Calculated properties

crystal  system  method  remark  out-of-plane electric field in the film (negative if it opposes the polarization) [MV/cm]
short-circuited Pt(111)/wurtzite Al0.67Sc0.33N(0001)/Pt(111) capacitor  8 cation planes thick, ordered alloy with zigzag chains of the rarer cation, fcc Pt strained to fit the film, single domain, with 1/3 F added for each outermost cation at its top interface, polarized away from the top interface  TASK on r²SCAN+rVV10 geometries  not checked against measurements; an interface reacted  0.7
ferroelectric Pca2_1 Hf0.5Zr0.5O2(001) film sandwiched between V-terminated VN(111) electrodes under short-circuit conditions  8 cation planes thick, ordered alloy, rock-salt VN strained to fit the film, abrupt single-domain model, polarization counted from cubic fluorite  PBEsol on r²SCAN+rVV10 geometries  not checked against measurements  2.6
zero-bias junction of w-Al0.67Sc0.33N(0001) with Ti-terminated TiN(111) on both sides  8 cation planes thick, ordered alloy with zigzag chains of the rarer cation, rock-salt TiN strained to fit the film, abrupt single-domain model, with Ru in place of the metal of the electrode's first plane at its top interface, polarized away from the top interface  r²SCAN+rVV10  not checked against measurements; the electrode is strained by up to 5.6%; an electrode reconstructed  -0.2
zero-bias MIM junction of FE Hf0.5Zr0.5O2(111) (Pca2_1) with Re(0001) on both sides  6 cation planes thick, ordered alloy, hcp Re strained to fit the film, abrupt single-domain model, polarization counted from cubic fluorite  PBEsol on r²SCAN+rVV10 geometries  not checked against measurements  1.0
zero-bias MIM junction of FE Hf0.5Zr0.5O2(001) (Pca2_1) with W(110) on both sides  8 cation planes thick, ordered alloy, bcc W strained to fit the film, abrupt single-domain model, polarization counted from cubic fluorite, with 1/2 F added for each outermost cation at its top interface, polarized toward the top interface  PBEsol on r²SCAN+rVV10 geometries  not checked against measurements  3.0
a shorted capacitor of wurtzite Al0.67Sc0.33N (0001) between Mo(110) electrodes  8 cation planes thick, ordered alloy with zigzag chains of the rarer cation, bcc Mo strained to fit the film, abrupt single-domain model, with Sc in place of all the outermost cations at its top interface, polarized away from the top interface  TASK on r²SCAN+rVV10 geometries  not checked against measurements; carriers spilled into the film in r2SCAN+rVV10, so barriers and fields reflect a pinned band edge, not the interface  13.4
short-circuited capacitor of tetragonal P4mm PbTiO3(001) with Ni-terminated NiAl(001) electrodes  16 cation planes thick, ending in TiO2 below and PbO above, CsCl-type NiAl strained to fit the film, abrupt single-domain model, polarized away from the top interface  RPBE on r²SCAN+rVV10 geometries  not checked against measurements; carriers spilled into the film in r2SCAN+rVV10, so barriers and fields reflect a pinned band edge, not the interface  -4.1
ferroelectric Pca2_1 Hf0.5Zr0.5O2(001) film sandwiched between N-terminated TiN(111) electrodes under short-circuit conditions  8 cation planes thick, ordered alloy, rock-salt TiN strained to fit the film, abrupt single-domain model, polarization counted from cubic fluorite, with 1/2 O removed for each outermost cation at its top interface, polarized toward the top interface  RPBE on r²SCAN+rVV10 geometries  not checked against measurements; an electrode reconstructed  1.2
zero-bias MIM junction of FE Hf0.5Zr0.5O2(001) (Pca2_1) with Mo(110) on both sides  8 cation planes thick, ordered alloy, bcc Mo strained to fit the film, abrupt single-domain model, polarization counted from cubic fluorite, with Mo in place of all the outermost cations and 1 O added for each outermost cation at its top interface, polarized toward the top interface  LDA on r²SCAN+rVV10 geometries  not checked against measurements  3.5
tetragonal-phase (P4mm) BaTiO3 (001) capacitor with a SrO-ended SrRuO3(001) lower electrode and a Pt(001) upper electrode, shorted  17 cation planes thick, ending in TiO2, cubic perovskite SrRuO3 and fcc Pt strained to fit the film, abrupt single-domain model, polarized away from the top interface, reached by spontaneous reversal from the opposite polarity  RPBE on r²SCAN+rVV10 geometries  not checked against measurements; sensitive to spin; a band edge is near the Fermi level in r2SCAN+rVV10, so carriers may spill into the film  -0.7